| Crystal | Case | Theory | Remark | Result |
|---|---|---|---|---|
| bare Cu(111) | reaction C12H28NSi* → CH2* + C11H26NSi* at a full inhibitor layer of (dimethylamino)dimethyl(octyl)silane (bound by SiMe2(nOct)(NMe2) → SiC12H28N* + ½ H2; 1.3 per nm²), 1.48 nm² cell | r2SCAN+rVV10 | this method missed its lab check on layers' densities and losses; counts from a higher form of the layer; the products may lie far above their lowest places | reaction energy before product desorption 1.46 eV |
| clean Ru(0001) | reaction C3H7O* + H2O → iPrOH + OH* at a full inhibitor layer of isopropanol (bound by iPrOH → C3H7O* + ½ H2; 3.8 per nm²), simulation cell cross-section 1.57 nm² | optB88-vdW//r2SCAN+rVV10 | r2SCAN+rVV10 missed its lab check on layers' densities and losses; a structure isn't fully relaxed | reaction energy from the separated reactants to the adsorbed products -0.17 eV; reaction energy including product desorption, relative to the separated reactants 0.62 eV; desorption energy of the gaseous by-product 0.79 eV |
| (3 OH + 1 H2O) per 4 top Ga atoms on GaN(0001) | reaction MoCl5 → MoCl5* (in which the surface's O-H bond parts), simulation cell cross-section 1.05 nm² | rev-vdW-DF2//r2SCAN+rVV10 | not checked against measurements; the polar slab has an unscreened field; the slab has a lower form | reaction energy from the separated reactants to the adsorbed products -1.18 eV |
| amorphous SiO2 with 4.1 OH per nm² | reaction O-H* + Ru(EtCp)2 → O-Ru(EtCp)* + EtCpH (Ru(EtCp)2 = bis(ethylcyclopentadienyl)ruthenium) at a full inhibitor layer of (dimethylamino)dimethyl(octyl)silane (bound by SiMe2(nOct)(NMe2) + H* → SiC10H23* + C2H7N; 2.8 per nm²), less one molecule per cell,, 1.45 nm² cell | ωB97M-V//r2SCAN+rVV10 | not checked against measurements; one patch of a glass that a learned potential made; the reference layer relaxed to a lower form; the slab has a lower form | reaction energy from the separated reactants to the adsorbed products 0.91 eV |
| clean TiN(100) surface | reaction Rh(acac)3 → Rh(acac)2* + acac* (Rh(acac)3 = tris(acetylacetonato)rhodium), simulation cell cross-section 1.78 nm² | rev-vdW-DF2//r2SCAN+rVV10 | not checked against measurements | reaction energy from the separated reactants to the adsorbed products -3.19 eV |
| clean W(110) | reaction [C4H9O3P]H* + MoF6 → [C4H9O3P]MoF5* + HF at a full inhibitor layer of butylphosphonic acid (bound by BuPO3H2 → PC4H10O3* + ½ H2; 5.4 per nm²), less one molecule per cell,, simulation cell cross-section 1.48 nm² | r2SCAN+rVV10 | not checked against measurements; the reference layer relaxed to a lower form | reaction energy including product desorption, relative to the separated reactants -3.09 eV |
| amorphous HfO2 with 6.7 OH per nm² | reaction O-H* + LaCp3 → O-La(C5H5)2* + CpH (LaCp3 = tris(cyclopentadienyl)lanthanum) at a full inhibitor layer of aniline (bound by aniline + OH* → C6H6N* + H2O; 4.2 per nm²), 1.19 nm² cell | optB88-vdW//r2SCAN+rVV10 | not checked against measurements; a surface atom is drawn up, over an unknown barrier; one patch of a glass that a learned potential made | reaction energy from the separated reactants to the adsorbed products 0.61 eV; reaction energy including product desorption, relative to the separated reactants 1.22 eV |
| Si(100)-(2×1) surface with one NH2 and one H per dimer and all NH2 groups aligned on one side of the row | reaction Si-H* + RuCp2 → Si-Ru(C5H5)* + CpH (RuCp2 = bis(cyclopentadienyl)ruthenium), simulation cell cross-section 1.18 nm² | HSE06-D3(BJ)//r2SCAN+rVV10 | not checked against measurements | reaction energy from the separated reactants to the adsorbed products 1.40 eV; reaction energy including product desorption, relative to the separated reactants 1.67 eV; net reaction energy with reactants and products at infinite separation and the surface annealed 1.55 eV; desorption energy of the gaseous by-product 0.27 eV |
| Si0.5Ge0.5(100)-(2×1), with one H on each dimer atom | reaction Si-H* + MoCl5 → Si-Cl* + MoHCl4, 1.22 nm² cell | HSE06-D3(BJ)//r2SCAN+rVV10 with a ωB97M-V cluster correction | not checked against measurements; one random arrangement of the alloy | reaction energy from the separated reactants to the adsorbed products -1.17 eV; reaction energy including product desorption, relative to the separated reactants -0.49 eV; desorption energy of the gaseous by-product 0.68 eV |
| amorphous Al2O3 bearing 7.2 fluorine atoms per square nanometer | reaction F* + Hf(MeCp)2Me(OMe) → OMe* + Hf(MeCp)2MeF (Hf(MeCp)2Me(OMe) = methoxo(methyl)bis(methylcyclopentadienyl)hafnium), simulation cell cross-section 2.22 nm² | r2SCAN+rVV10 | not checked against measurements; one patch of a glass that a learned potential made; the slab has a lower form | reaction energy from the separated reactants to the adsorbed products -1.38 eV; reaction energy including product desorption, relative to the separated reactants -0.06 eV; desorption energy of the gaseous by-product 1.32 eV |
| amorphous MoO3 with 4.1 × 10¹⁴ OH/cm² (model of Mo native oxide) | reaction Ru(tmm)(CO)3 → Ru(tmm)(CO)2* + CO (Ru(tmm)(CO)3 = tricarbonyl(trimethylenemethane)ruthenium), simulation cell cross-section 1.46 nm² | HSE06-D3(BJ)//r2SCAN+rVV10 | not checked against measurements; its electronic state is in doubt; one patch of a glass that a learned potential made | reaction energy from the separated reactants to the adsorbed products 0.50 eV; reaction energy including product desorption, relative to the separated reactants 0.68 eV |
| amorphous WO3 with 4.1 OH per nm² (a model of tungsten's native oxide), carrying the product of Mo(C6H6)2 → Mo(C6H6)* + C6H6 | reaction Mo(C6H6)* + H2 → MoH(C6H6)* + H* (with that H on an atom that held the fragment), 1.46 nm² cell | r2SCAN+rVV10 | not checked against measurements; one patch of a glass that a learned potential made; the precursor's own reaction is doubtful | reaction energy from the separated reactants to the adsorbed products 0.47 eV |
| a-Si3N4 with 4.3 NH2/nm² and 4.3 NH/nm² | reaction N-H* + HfCl4 → N-HfCl3* + HCl at a full inhibitor layer of pinacolborane (bound by HBpin + H* → BC6H12O2* + H2; 1.7 per nm²), simulation cell cross-section 1.16 nm² | HSE06-D3(BJ)//r2SCAN+rVV10 | not checked against measurements; its edge-sharing tetrahedra may be unusually reactive; one patch of a glass that a learned potential made; the slab has a lower form | reaction energy from the separated reactants to the adsorbed products -0.93 eV |
| bare CoSi2(111), ending in a Si-Co-Si trilayer | reaction [C4H9S]* + MoCl5 → Cl* + [C4H9S]MoCl4 at a full inhibitor layer of butanethiol (bound by BuSH → C4H9S* + H*; 3.6 per nm²), 1.10 nm² cell | r2SCAN+rVV10 | not checked against measurements; other bonds change too | reaction energy from the separated reactants to the adsorbed products -1.36 eV; reaction energy including product desorption, relative to the separated reactants 0.33 eV |
| Ge(100)-(2×1):H with one H per dimer atom | reaction Ge-H* + MoCl5 → Ge-Cl* + MoHCl4, simulation cell cross-section 1.28 nm² | HSE06-D3(BJ)//r2SCAN+rVV10 | not checked against measurements | reaction energy including product desorption, relative to the separated reactants -0.23 eV |
| clean C54-TiSi2(001) surface | reaction Hf(MeCp)2Me(OMe) → C14H19HfO* + H* (by C-H scission; Hf(MeCp)2Me(OMe) = methoxo(methyl)bis(methylcyclopentadienyl)hafnium), simulation cell cross-section 1.57 nm² | RPBE//r2SCAN+rVV10 | not checked against measurements; the slab has a lower form | reaction energy from the separated reactants to the adsorbed products 0.89 eV |